Calculated properties

Task: estimate the PBE0-D3(BJ) result for the gas-phase reaction Ag(NH2) → Ag + NH2.
Answer: Ag-N distance to the leaving ligand in the reactant 2.050 Å, total Wiberg-Mayer bond order to the leaving ligand 0.86, relaxed force constant of the bond that breaks 182 N/m, Bader charge on the leaving ligand in the reactant -0.39 e and electronic dissociation energy to unrelaxed fragments 177 kJ/mol

Task: estimate the RPBE//r2SCAN+rVV10 result for the removal of one surface atom as LaBr3(g) on rearranged hydroxylated hexagonal La2O3(0001) surface with OH groups, after substitution of Br for 7.5 OH per nm² (periodic surface cell, 1.20 nm² in area) (remark: not checked against measurements; a rebuilt layer, which a real surface needn't reach; an upper bound).
Answer: removal energy (at the easiest site found, with any ligands taken from the surface) 3.86 eV

Q: What does HSE06 on r2SCAN geometries give for an In atom (bonded to 6 O at 2.05 to 2.54 Å) in a-InGaZnO4 cooled at a rate of 270 × 10¹² K/s (quenched, defect-free, sample ID 4) (remark: such values missed their lab check, which had only other elements; a learned potential made the glass)?
A: The quadrupole coupling C_Q of ¹¹⁵In is 136 MHz.

Task: estimate the PBE0-D3(BJ)//ωB97X-D3(BJ) result for the gas-phase dissociation SiF(OH) → SiF + OH (remark: not checked against measurements).
Answer: bond dissociation energy at 0 K 5.32 eV

Task: estimate the r²SCAN result for layered hexagonal (held flat) GaN with Sc on 50% of the cation sites (clamped to the wurtzite phase's (0001) plane at -3% biaxial strain, one quasi-random Ga24Sc24N48 cell) (remark: not checked against measurements).
Answer: lattice constant a 3.282 Å and lattice constant c 4.961 Å

Q: What does ωB97M-V/C-PCM//B3LYP-D4 give for Si-C bond breaking by OH⁻ in the water-solvated Si(CH3)2(OH)-CH3 cluster model of a low-permittivity organosilicate (3 additional explicit water molecules, 1 M etchant, direct pathway without adduct formation) (remark: this method missed its lab check; B3LYP-D4 and ωB97M-V disagree, so the saddle may be misplaced)?
A: The Gibbs energy barrier at 25 °C (largest rise from the reactants or any minimum reached first) is 147.9 kJ/mol and the log10 of the Eyring rate per bond in s⁻¹ (25 °C, 1 mol/L of etchant) is -13.1.

Q: What does RPBE//rev-vdW-DF2 give for the reaction Mo((CH3)3CN)2(CH3)Cl* + H* → Mo((CH3)3CN)2Cl* + CH4* on Mo(110) (remark: this method puts whole depositions too far uphill; a ligand is bound by another atom than usual)?
A: The reaction energy (each species adsorbed separately) is -0.38 eV.

Task: estimate the ωB97M(2)//PBE0-D3(BJ) result for gaseous Co(dmp)2 (dmp: 3-dimethylaminopropyl) (remark: a ground state's spin is unsure).
Answer: energy of the quartet relative to the doublet 56.4 kJ/mol

Task: estimate the PBE0-D3(BJ)//ωB97X-D3(BJ) result for the gas-phase ion-pair formation e⁻ + TaMe2 → TaMe⁺ + CH3⁻ + e⁻ (remark: not checked against measurements).
Answer: thermochemical threshold energy at 0 K 9.90 eV

Q: What does RPBE on r2SCAN geometries give for the (10-12) coherent twin boundary in Zn (zinc metal) [P6_3/mmc, no. 194] (remark: not checked against measurements)?
A: The fault energy is 149 mJ/m².

Task: estimate the HSE06-D3//r2SCAN+rVV10 result for AlMe2(OiPr) adsorbed on bare Si(100), with buckled dimers (p(2×2)) (coverage 0.85 per nm², reacted: split into AlC4H10O (on Si) and CH3 (on Si), 1 Al-C bond opened) (remark: the same calculation in r2SCAN+rVV10 missed its lab check; counts from the monomer, though the vapour can be largely dimers; other products may be lower).
Answer: reactive adsorption energy from the gas (negative if exothermic) -3.70 eV

Task: estimate the scalar-relativistic r2SCAN result for an isolated neutral Ga–Ru atom pair (lowest electronic state found, unrestricted calculation).
Answer: expectation value of S² (0.3 Å apart) 0.75, expectation value of S² (0.35 Å apart) 3.76, expectation value of S² (0.4 Å apart) 3.76, expectation value of S² (0.45 Å apart) 3.76, expectation value of S² (0.5 Å apart) 0.75 and expectation value of S² (0.6 Å apart) 0.75

Q: What does r2SCAN-D4/SMD//B3LYP-D4 give for the formation of Ti(NH2)4 and Ti(OH)(NH2)3 from H2O and Ti(NH2)3(NHTi(NH2)3) in an aqueous medium (purely implicit solvation in pure water, undissociated molecules at 1 M) (remark: checked against only a few measurements)?
A: The Gibbs energy of reaction at 25 °C is -88.4 kJ/mol.

Task: estimate the ωB97M-V//r2SCAN+rVV10 result for the reaction N-H* + HfCl4 → N-HfCl3* + HCl at a full inhibitor layer of acetic acid (bound by AcOH + NH2* → C2H3O2* + NH3; 4.3 per nm²), less one molecule per cell, on amorphous Si3N4 with 4.3 NH2 and 4.3 NH per nm² (1.16 nm² cell) (remark: not checked against measurements; its edge-sharing tetrahedra may be unusually reactive; one patch of a glass that a learned potential made; the slab has a lower form).
Answer: transition-state energy (relative to the separated reactants) -0.68 eV, activation barrier (from the adsorbed state) 1.64 eV, shift of the transition-state energy by the inhibitor (inhibited less uninhibited surface, each at its best site) 0.65 eV, reaction energy (from the separated reactants to the adsorbed products) -0.86 eV and reaction energy (from the separated reactants to the separated products) -0.75 eV

Q: What does r2SCAN+rVV10 give for a surface O atom (bonded to Si, and to Zr of the adsorbate; 0.8 Å below the adsorbate-free surface's top heavy atom) beside reacted ZrCl4 (split into Cl3Zr (on O) and Cl (on Si)) on dried a-SiO2 with strained, exposed Si atoms and 1.4 free OH groups per nm² (adsorption density 0.69 nm⁻²) (remark: one small patch, and a learned potential made the glass; the surface is metastable, as it has a lower form; other products may be lower)?
A: The bond length O-Si is 1.63 Å and the bond length O-Zr (to the adsorbate) is 1.92 Å.

Q: What does r2SCAN ΔSCF on r2SCAN+rVV10 geometries give for an S atom (in SH; bonded to H, and to 3 Ru of the surface) of the adsorbed product of the step H2S → SH* + H* (H2S dissociates at a bond to H) on Ru(0001), with a quarter layer of O in hcp hollows (2×2) (coverage 0.99 per nm²) (remark: the product may have lower forms)?
A: The core-level S 2p3/2 binding energy (from the Fermi level, calibrated to one measured line) is 162.48 eV.

Q: What does r2SCAN+rVV10//rev-vdW-DF2 give for CH adsorbed on Rh(111) precovered with 15.9 Zn per nm² (1.01 nm² cell) (remark: the same calculation in rev-vdW-DF2 missed its lab check on clean surfaces; the slab's lower magnetic state isn't used)?
A: The formation energy (against CH4(g) and H2(g)) is 3.01 eV and the change in adsorption energy from the clean surface (positive if weaker) is 2.41 eV.

Task: estimate the HISS result for Cl_O in amorphous In-Ga oxide (In:Ga = 2:1) (O site with In nearest neighbors at 2.08, 2.14, 2.15 and 2.40 Å before doping, E_C − E_F = 0, energies referred to ½Cl2 and ½O2) (remark: a learned potential made the glass; not checked against measurements; one site in one model; includes a lasting rearrangement of the glass).
Answer: formation energy (charge -1) 3.63 eV

Q: What does r²SCAN give for AlN (aluminium nitride) [P6_3mc, no. 186] (wurtzite, [2-1-10] tension at a fixed hydrostatic pressure of 8 GPa, other stress components relaxed, stress and strain relative to the hydrostatic state)?
A: The volume change (at 1% tensile strain) is 0.5 %, the volume change (at 2.5% tensile strain) is 1.1 %, the volume change (at 5% tensile strain) is 1.9 %, the volume change (at 7.5% tensile strain) is 2.5 %, the volume change (at 10% tensile strain) is 2.9 % and the volume change (at 12.5% tensile strain) is 2.9 %.

Task: estimate the r2SCAN-D4//ωB97X-D3(BJ) result for dissociative electron ionisation of an isolated SiBr4 molecule into SiBr3⁺, atomic bromine and 2 outgoing electrons (remark: not checked against measurements).
Answer: thermochemical threshold energy at 0 K 11.36 eV

Task: estimate the DD-PBE0 on HSE06 geometries result for a zinc-on-silicon substitution (ZnSi) in sinoite (disilicon dinitride oxide) (charge +1, spin 3/2, about C1 symmetry, nucleus: Si with 1 O at 1.61 Å and 3 N at 1.70 to 1.75 Å, 3.36 Å from the atom with the most spin, mean of 3 alike) (remark: not fully relaxed).
Answer: net spin on the atom (in its Voronoi cell) 0.000 electrons

Task: estimate the RPBE ΔSCF on r2SCAN+rVV10 geometries result for a Cl atom (bonded to Mo, and to Al of the surface; one of 4 alike) of intact adsorbed MoCl5 on bare NiAl(110) (coverage 1.08 per nm²) (remark: its lab check passed, but had no case like this; may be in another magnetic state).
Answer: core-level Cl 2p3/2 binding energy (from the Fermi level, calibrated to one measured line) 198.07 eV

Task: estimate the scalar-relativistic ωB97M-V result for an isolated neutral Y–Ba atom pair (lowest electronic state found, unrestricted calculation) (remark: unlike r2SCAN's).
Answer: net number of unpaired spins (0.7 Å apart) 1, net number of unpaired spins (1.5 Å apart) 3, net number of unpaired spins (2.2 Å apart) 1 and net number of unpaired spins (2.4 Å apart) 1

Q: What does ωB97M-V//ωB97X-D3(BJ) give for the gas-phase dissociative electron attachment e⁻ + SnCl4(PMe3) → SnCl4⁻ + PMe3 (remark: not checked against measurements)?
A: The thermochemical threshold energy at 0 K is -1.57 eV.

Q: What does ωB97M-V without VV10//ωB97X-D3(BJ) give for gaseous Rh(allyl) (name: (allyl)rhodium) (remark: not checked against measurements)?
A: The mean static electronic polarizability is 10.1 Å³.

Q: What does optB86b-vdW on r2SCAN geometries give for titanium diffusion by exchange with a vacancy in ZrN (zirconium(III) nitride) [Fm-3m, no. 225] (replacing zirconium, with a zirconium-site vacancy as its partner) (remark: the same calculation in r2SCAN missed its lab check)?
A: The activation energy of diffusion at a fixed vacancy concentration is 3.94 eV.

Q: What does HSE06-D3//r2SCAN+rVV10 give for a single N atom on clean rutile-phase TiO2(110) (0.87/nm² coverage) (remark: not checked against measurements; depends on the slab's thickness; at best metastable, as a reacted form is lower in r2SCAN+rVV10)?
A: The adsorption energy (negative if bound) is -1.18 eV and the adsorption energy (against half a free N2 molecule) is 3.73 eV.

Q: What does r²SCAN give for a Zn atom (bonded to 4 O at 1.97 to 2.05 Å) (the lower in coupling of 2 such) in amorphous multicomponent oxide with In, Ga and Zn cations in a mole ratio of 5:1:6 (quenched, defect-free, sample ID 1) (remark: such values missed their lab check; a learned potential made the glass)?
A: The quadrupole coupling C_Q of ⁶⁷Zn is -18.3 MHz and the field-gradient asymmetry η is 0.74.

Q: What does PBEsol + Boltzmann transport with a constant mean free path give for LaNiPO [P4/nmm, no. 129] (at the r2SCAN equilibrium geometry) (remark: not checked against measurements)?
A: The transverse orbital magnetoresistance Δρ/ρ (averaged over three axes, with field times mean free path at 100 T nm) is 0.34 %, the transverse orbital magnetoresistance Δρ/ρ (averaged over three axes, with field times mean free path at 1000 T nm) is 26 %, the longitudinal orbital magnetoresistance Δρ/ρ (averaged over three axes, with field times mean free path at 100 T nm) is 0.17 % and the longitudinal orbital magnetoresistance Δρ/ρ (averaged over three axes, with field times mean free path at 1000 T nm) is 8.7 %.

Q: What does rev-vdW-DF2 give for the reaction MoO2Cl2(g) + 5 SiH4(g) → MoSi2(s) + SiCl2(g) + 2 SiO(g) + 10 H2(g) (remark: this method missed its lab check, putting depositions too far uphill)?
A: The electronic reaction energy is 1.11 eV, the reaction free energy with each gas at 1 bar (200 °C) is -3.15 eV, the reaction free energy with each gas at 1 bar (300 °C) is -3.95 eV and the reaction free energy with each gas at 1 bar (400 °C) is -4.77 eV.

Task: estimate the r²SCAN result for the intrinsic stacking fault on (111) in InAs [F-43m] (with 10×10²⁰ free holes per cm³).
Answer: expansion normal to the fault 0.03 Å

Q: What does ωB97M-V/SMD//B3LYP-D4 give for HF2⁻-mediated Si–O bond scission in the SiO2 model cluster Si(OSiH3)2F-OSiH3 in water (second alternative to the lowest reaction path found, via an associative mechanism, 3 extra explicit waters, c(etchant) = 1 mol/L) (remark: this method missed its lab check)?
A: The Gibbs energy barrier at 25 °C (largest rise from the reactants or any minimum reached first) is 48.5 kJ/mol.